Simulation summary

ordered Mg0.75Cd0.25Te (P-43m, cubic), Si atom occupying a Cd lattice site (Si_Cd), ordered phase of the alloy by DD-RSH-CAM => PL FWHM (300 K, hole capture, initial charge 0) 0.37 eV
h-BN (P6_3/mmc, hexagonal), Mg–N defect pair (Mg_B–N_B), at the measured lattice, charge +2, spin 1/2, about C1 symmetry, nucleus: N with 3 N at 1.27 to 1.36 Å, part of the defect, 4.04 Å from the atom with the most spin by r2SCAN on HSE06 geometries => ¹⁴N quadrupole coupling constant e²qQ/h 1.20 MHz, net spin within the atom's Voronoi cell -0.004 electrons
Mg-Ti co-doped h-BN-like AlN (16.7% Mg, 16.7% Ti of cation sites), constrained to be planar, +1% biaxial strain relative to the wurtzite phase's (0001) plane, one Al32Mg8Ti8N48 SQS cell by r2SCAN+rVV10 (remark: not checked against measurements) => cell parameter a 3.217 Å, c-axis lattice parameter 4.361 Å
gallium dangling bond bonded to three N with Si substituted for the gallium atom, near the interface of Si3N4 on the polar faces of Al0.25Ga0.75N, within Al0.25Ga0.75N at 0.6 Å from interface 1, formed by Si3N4 and the metal-polar (0001) surface of Al0.25Ga0.75N by hybrid DFT (HSE06) (remark: one site in one model; this method missed its lab check) => one third of the trace of the 29Si hyperfine tensor A, atom with the most spin, charge state +1 -690.9 MHz
SiO2/4H-SiC (polar faces, model 4), C atom (bonded to 1 C at 1.64 Å and 3 Si at 1.90 to 1.94 Å; 1.7 Å from the defect's centre; 1.3 Å into the 4H-SiC from the interface at the Si face (0001) of 4H-SiC) at a regular C-C bond with added F (charge -1; 0.2 Å into the 4H-SiC from the interface at the Si face (0001) of 4H-SiC) in a stack by r2SCAN ΔSCF on HSE06 geometries (remark: atoms' shifts narrowly missed their lab check; one small model of the interface; the passivant doesn't stay bonded at the defect) => C 1s core-level shift relative to the same atom in the defect-free structure -0.45 eV
AlFI adsorbed on Al-terminated D023-ZrAl3(110) by optB88-vdW//rev-vdW-DF2 (remark: the same calculation in rev-vdW-DF2 missed its lab check) => E_form using solid Al and HF, HI and H2 gases as references -3.86 eV
bare (111) slab of bixbyite-phase In2O3, surface In atom (bonded to 4 O, and to Cl of the adsorbate; 0.9 Å below the adsorbate-free surface's top heavy atom) beside reacted TaCl5 (split into Cl4Ta (on In and O) and Cl (on In)), surface coverage 0.56 nm⁻² by PBEsol ΔSCF on r2SCAN+rVV10 geometries (remark: its lab check passed, but had no case like this; its calibration, in a metal, may not carry over; other products may be lower) => In 3d5/2 BE (vs. E_vac of the adsorbate-free surface, one-point calibration to experiment) 449.73 eV
Al3Hf (I4/mmm), free-standing 2.88 nm thick (001) film, D022 structure, 13 atomic layers, both faces Al-terminated, 300 K, current along [110] by PBEsol + non-self-consistent spin-orbit coupling on rescaled r2SCAN geometries (remark: not checked against measurements) => ballistic-limit G/W 14.1 G₀/nm, area-normalized ballistic conductance 0.381 ×10¹⁵ S/m², ballistic G/A as a fraction of the bulk value 0.834, conductivity normalised by its bulk value at the same constant τ 0.633
pristine GaAs(110) surface with −1.5% strain applied in the surface plane, reaction Ga(CH3)3(g) → Ga(CH3)2* + CH3* (dissociative adsorption; Ga(CH3)2 goes to the As atom and CH3 to the Ga atom) at two bonded surface atoms (bare Ga and bare As), lateral cell area of 1.31 nm² by r2SCAN+rVV10 => zero-point energy correction to the adsorption energy before reaction 0.04 eV, ZPE correction to the reaction energy, separated reactants → product 0.06 eV
Ge(110) with a monolayer of H (one on each outermost Ge atom), etch step (*Ge)(*GeH)2Ge(OCH3) + HCl(g) → (*Ge)(*GeH)GeCl(OCH3) + *GeH2 (HCl breaking the Ge-Ge chain bond), 1.36 nm² slab model by r2SCAN+rVV10 => new Ge-Cl bond length in the product 2.22 Å, new Ge-H bond length in the product 1.54 Å
SrTiO3 in the cubic Pm-3m structure with 3.7% of the Ti atoms replaced by Mo (6.2×10²⁰ cm⁻³), periodic array of neutral dopants, at the undoped r2SCAN lattice, site symmetry 4/mmm, no spin-orbit coupling by LAK on r2SCAN geometries (remark: not checked against measurements; another form is close in energy, and other methods may prefer it; the conduction band edge is ill-defined) => energy change from undoped to doped crystal for the lowest majority-spin sublevel of the conduction band minimum -0.643 eV, spectral weight of the lowest level arising from conduction-band-edge splitting in the majority-spin channel 18 %, doping-induced shift of the second-lowest majority-spin CBM sublevel -0.238 eV, share of spectral weight in the second-lowest sublevel of the split CBM, majority spin 16 %, energy shift with doping of the third-lowest level split from the conduction band edge (majority spin) 0.044 eV, spectral weight of the third-lowest level into which the conduction band edge splits, majority spin 59 %
vitreous MgSiO3, reaction Mg-O + HCl → Mg-Cl + H-O of one molecule with one Mg-O bond, at one 3.71 Å bond picked for a low transition state, with the attacked Mg bonded to 5 O, and the leaving O to 2 Si and 1 Mg at angles of 66°, 116° and 143° to the bond, in the product by r2SCAN+rVV10 (remark: a learned potential made the glass; other bonds change too; the molecule falls apart with no barrier; the attacked bond doesn't fully break) => partial charge of the attacked magnesium from Bader analysis 1.72 e, Bader charge on the leaving O atom -1.59 e, QTAIM charge of the molecule's Cl atom -0.84 e, Bader charge of the transferred hydrogen 0.64 e
the reaction CH3CCH* → CH2CCH* + H* on Al/Cu-terminated η2-CuAl(001) (axes b < c < a) by harmonic transition-state theory on rev-vdW-DF2 (remark: this method missed its lab check on barriers; the barrier may be too low, as DFT didn't follow the whole path) => log10 of the forward rate constant in s⁻¹ at 200 °C 1.1, log10 of the forward rate constant in s⁻¹ at 300 °C 3.1, log10 of the forward rate constant in s⁻¹ at 400 °C 4.5, log10 k_b (s⁻¹ per site, unit coverages) at 300 °C 5.0, log₁₀ of the surface reaction probability per collision from the gas phase at 300 °C 0.0
aqueous reaction Si(OH)F2-OH + HF (Si-O bond cleavage), associative pathway, 3 additional explicit waters, etchant concentration 1 mol/L by LC-ωPBE-D3(BJ)/SMD//B3LYP-D4 (remark: this method missed its lab check) => ΔG for forming the first intermediate, an adduct, from the separate reactants at 25 °C 14.6 kJ/mol, relative free energy at 25 °C of the adduct formed as the second intermediate, with the sum of the isolated reactants set to zero 12.2 kJ/mol, free energy of the product complex with respect to the isolated reactants at 25 °C 17.9 kJ/mol
gas-phase reaction Ta(CF3)Cl4 → TaCl4 + CF3 by a collision-limit estimate on CCSD(T)//PBE0-D3(BJ) (remark: not checked against measurements) => log10 of an upper bound on the high-pressure rate constant in s⁻¹ at 300 °C 0.9
rutile SnO2, Ru atom occupying a Sn lattice site (Ru_Sn), charge 0, spin 1, about D2h symmetry, nucleus: O with 3 Sn at 2.06 to 2.07 Å, 4.25 Å from the atom with the most spin, mean of 8 alike by hybrid DFT (HSE06) => ¹⁷O isotropic hyperfine coupling constant -0.69 MHz, anisotropic ¹⁷O hyperfine coupling constant b (A∥ = a + 2b) -0.31 MHz, nuclear quadrupole coupling constant of ¹⁷O 6.65 MHz, asymmetry parameter η 0.14, net spin within the atom's Voronoi cell 0.002 electrons, local p-channel spin population (PAW-sphere projection) 0.002 electrons
the aqueous equilibrium [Sb(OH)6]⁻ + C6H8O7 ⇌ [Sb(C6H5O7)(OH)3]⁻ + 3 H2O, ligand, in any protonation state: citrate by ωB97M-V/C-PCM//B3LYP-D4 with no outer waters (remark: not checked against measurements, and ωB97M-V/SMD's mean absolute error on binding constants is 9.3 log units) => base-10 logarithm of the equilibrium constant at 25 °C 12.1
ferroelectric orthorhombic HfO2, C–Ta defect pair (C_O–Ta_Hf), charge 0, spin 1/2, on the O site with 3 Hf at a mean 2.10 Å, about C1 symmetry, nucleus: Hf with 6 O at 2.04 to 2.27 Å and 1 C at 2.24 Å, 2.24 Å from the atom with the most spin by r2SCAN on HSE06 geometries (remark: this charge is never the stable one; the electron may be partly the host's own) => net spin within the atom's Voronoi cell 0.003 electrons
amorphous indium gallium zinc oxide with an atomic ratio of In:Ga:Zn = 10:1:1, O atom (bonded to 2 In, 1 Ga and 1 Zn; 3.59 Å from the defect) at an O vacancy (charge 0; the missing O was bonded to 2 In and 1 Ga; nearest metals Ga at 1.5 Å, In at 1.6 Å, In at 2.3 Å, In at 3.2 Å and In at 3.5 Å) by DFT (r2SCAN) (remark: such values missed their lab check; a learned potential made the glass) => ¹⁷O quadrupole coupling constant (C_Q) 3.54 MHz, electric field gradient asymmetry parameter 0.56
third transition state in the aqueous cleavage of the Si-Si bond of SiH2F-SiH3 (a cluster model of silicon) by HF2⁻ with NH4⁺, 3 further explicit waters, etchant at 1 mol/L, its parts already together, associative path; at this point: Si-O forms and 3 H transfers by ωB97M-V/SMD//B3LYP-D4 => q_IAO(central Si) 1.48 e, q_IAO(leaving Si) -0.15 e, forming-bond Si–O Wiberg index 0.15
BaTiO3 in the perovskite structure with 6 La and 6 Al substituting for Ba and Ti, respectively, per 8 f.u., one quasi-random cell, stress-free, space group Ama2, pseudocubic axes a ≤ b ≤ c, single domain at 0 K and fixed strain by DFT (PBEsol) (remark: not checked against measurements) => large-signal ε_r (E ∥ a, ±1 MV/cm) 42.7, polarization change ΔP along a under an applied field of 1 MV/cm 3.69 μC cm⁻², energy storage density at 1 MV/cm along the a axis 1.84 J/cm³
fcc Cu Σ9 (114)[1-10] symmetrical tilt grain boundary containing H, solute in interstitial positions, 0.92 per nm² of boundary area by PBEsol + Landauer transport (remark: the same calculation in r2SCAN missed its lab check on pure metals' clean boundaries; a lower structure may exist; may not be converged) => solute-induced increase in specific grain boundary resistance 0.015 fΩ m², resistance-area product 0.133 fΩ m², electron reflection coefficient R (mean) 13.1 %, ballistic Landauer conductance per unit area 0.9865 ×10¹⁵ S/m²
non-crystalline InGaZnO4 formed by cooling at 270 kelvin per picosecond, O atom (bonded to 1 In, 1 Ga and 2 Zn; 2.75 Å from the defect) at interstitial H (charge +1; as a hydroxyl; nearest metals Zn at 2.3 Å, Zn at 2.5 Å, Ga at 2.7 Å, Ga at 3.0 Å and In at 3.0 Å) by HSE06 on r2SCAN geometries (remark: such values missed their lab check; a learned potential made the glass) => ¹⁷O quadrupole coupling constant (C_Q) -3.24 MHz
gaseous MoH(SiH3NC(CH3)3)((CH3)3CN)(N(CH3)2)2 by ωB97X-D3(BJ) => dipole moment 5.48 D